| formula | symmetry | method | remark | result | measured |
|---|---|---|---|---|---|
| ZnWF6 | R-3 | r²SCAN | - | calculated density 5.851 g/cm^3; average nearest-neighbor distance ⟨d$_{NN}$⟩ 1.974 Å; lattice parameter c 14.23 Å; average distance from the W site to its 6 nearest neighbors 1.966 Å | - |
| InAl6P7 | Imm2 | r²SCAN | - | calculated density 2.760 g/cm^3; average nearest-neighbor distance ⟨d$_{NN}$⟩ 2.380 Å; unit-cell parameter a 3.913 Å; length of lattice vector b 27.42 Å; lattice parameter c 5.534 Å; average distance from the Al site to its 4 nearest neighbors 2.377 Å | - |
| 3R-MoTe$_2$ | - | r2SCAN+rVV10 | - | calculated density 7.527 g/cm^3; average nearest-neighbor distance ⟨d$_{NN}$⟩ 2.721 Å; unit-cell parameter a 3.546 Å; lattice parameter c 21.34 Å; closest interatomic contact involving molybdenum 2.720 Å | MoTe2 (P63/mmc): density = 7.7 g/cm³ |
| rhombohedral BiP$_3$S$_2$Te$_4$ | R3m | r2SCAN+D3(BJ) | - | calculated density 5.881 g/cm^3; average nearest-neighbor distance ⟨d$_{NN}$⟩ 2.708 Å; unit-cell parameter a 3.896 Å; lattice parameter c 56.48 Å; mean first-shell distance at the P site 2.750 Å | - |
| hexagonal AlGa$_2$As$_3$ | P6$_3$mc | r²SCAN | - | calculated density 4.748 g/cm^3; average nearest-neighbor distance ⟨d$_{NN}$⟩ 2.453 Å; unit-cell parameter a 3.998 Å; lattice parameter c 19.77 Å; average distance from the As site to its 4 nearest neighbors 2.456 Å | - |
| tetragonal CuBeGe$_2$As$_4$ | I$\bar{4}$2m | r²SCAN | - | calculated density 5.247 g/cm^3; average nearest-neighbor distance ⟨d$_{NN}$⟩ 2.313 Å; unit-cell parameter a 5.429 Å; lattice parameter c 11.11 Å; average distance from the Cu site to its 4 nearest neighbors 2.347 Å | - |
| hexagonal Ta$_2$SiB | P6$_3$/mmc | r²SCAN | - | calculated density 11.66 g/cm^3; average nearest-neighbor distance ⟨d$_{NN}$⟩ 2.355 Å; unit-cell parameter a 3.264 Å; lattice parameter c 12.38 Å; average distance from the Si site to its 12 nearest neighbors 2.950 Å | - |
| tetragonal ordered Al$_{0.5}$In$_{0.5}$Te | P4/mmm | r²SCAN | - | calculated density 5.949 g/cm^3; average nearest-neighbor distance ⟨d$_{NN}$⟩ 3.026 Å; mean bond length at the In site for 6-fold coordination 3.026 Å; mean bond length at the Al site for 6-fold coordination 3.026 Å | - |
| monoclinic Au$_3$Na$_2$KC$_6$ | C2/m | r²SCAN | - | calculated density 5.154 g/cm^3; average nearest-neighbor distance ⟨d$_{NN}$⟩ 1.800 Å; unit-cell parameter a 11.62 Å; length of lattice vector b 5.636 Å; lattice parameter c 7.652 Å; lattice angle β of the conventional cell 105.9 degrees | - |
| cubic PtNi$_3$Si$_8$ | Pm$\bar{3}$m | r²SCAN | - | calculated density 5.982 g/cm^3; average nearest-neighbor distance ⟨d$_{NN}$⟩ 2.359 Å; unit-cell parameter a 5.489 Å; mean bond length at the Ni site for 8-fold coordination 2.349 Å; mean bond length at the Pt site for 8-fold coordination 2.465 Å | - |
| CaLa2Te3 | P-3m1 | r²SCAN | - | calculated density 5.754 g/cm^3; average nearest-neighbor distance ⟨d$_{NN}$⟩ 3.190 Å; unit-cell parameter a 4.556 Å; lattice parameter c 11.25 Å; average distance from the La site to its 6 nearest neighbors 3.253 Å | - |
| orthorhombic Mn$_2$Fr$_2$Br$_5$Cl | Amm2 | HSE06 | not the ground state | calculated density 4.718 g/cm^3; average nearest-neighbor distance ⟨d$_{NN}$⟩ 2.890 Å; unit-cell parameter a 6.575 Å; length of lattice vector b 7.836 Å; lattice parameter c 13.54 Å; mean bond length at the Cl site for 2-fold coordination 2.526 Å | - |